Calculated properties

Q: What does r2SCAN give for orthorhombic Fe2PdPt (space group #65)?
A: The iron 3d occupation number per atom is 6.5, the EF-referenced center of mass of the occupied Fe 3d partial DOS is -3.26 eV, the palladium 4d occupation number per atom is 9.3, the EF-referenced center of mass of the occupied Pd 4d partial DOS is -3.49 eV, the platinum 5d occupation number per atom is 9.0 and the EF-referenced center of mass of the occupied Pt 5d partial DOS is -3.83 eV.

Task: estimate the r²SCAN+U result for β-RbMnCl3·2H2O.
Answer: hydrogen 1s occupation number per atom 0.4, barycentre of the filled part of the H 1s band referenced to the valence band edge Ev -7.86 eV, chlorine 3p occupation number per atom 5.7 and barycentre of the filled part of the Cl 3p band referenced to the valence band edge Ev -1.94 eV

Q: What does r²SCAN+U give for tetragonal GaTaVO6 (space group #102)?
A: The vanadium 3d occupation number per atom is 2.9, the barycentre of the filled part of the V 3d band referenced to the valence band edge Ev is -3.06 eV, the oxygen 2p occupation number per atom is 4.9 and the barycentre of the filled part of the O 2p band referenced to the valence band edge Ev is -3.28 eV.

Q: What does r2SCAN give for orthorhombic Sr3Rh2Sn7 (space group #65)?
A: The rhodium 4d occupation number per atom is 8.6, the EF-referenced center of mass of the occupied Rh 4d partial DOS is -2.50 eV, the tin 5s occupation number per atom is 1.6, the EF-referenced center of mass of the occupied Sn 5s partial DOS is -7.28 eV, the tin 5p occupation number per atom is 2.9 and the EF-referenced center of mass of the occupied Sn 5p partial DOS is -2.53 eV.

Q: What does r2SCAN give for orthorhombic VW2 (space group #69)?
A: The vanadium 3d occupation number per atom is 3.9, the EF-referenced center of mass of the occupied V 3d partial DOS is -1.48 eV, the tungsten 5d occupation number per atom is 5.0 and the EF-referenced center of mass of the occupied W 5d partial DOS is -2.67 eV.

Task: estimate the r2SCAN result for tetragonal Zr2VZnN (space group #123).
Answer: nitrogen 2p occupation number per atom 4.1 and EF-referenced center of mass of the occupied N 2p partial DOS -5.35 eV

Q: What does r2SCAN give for monoclinic La2Rh2Cu (space group #15)?
A: The lanthanum 5d occupation number per atom is 2.2, the EF-referenced center of mass of the occupied La 5d partial DOS is -2.45 eV, the lanthanum 4f occupation number per atom is 0.2, the EF-referenced center of mass of the occupied La 4f partial DOS is -2.04 eV, the rhodium 4d occupation number per atom is 8.4 and the EF-referenced center of mass of the occupied Rh 4d partial DOS is -2.40 eV.

Task: estimate the r²SCAN+rVV10 result for tetragonal HfTiBi4 (space group #97).
Answer: bismuth 6p occupation number per atom 3.3 and EF-referenced center of mass of the occupied Bi 6p partial DOS -3.13 eV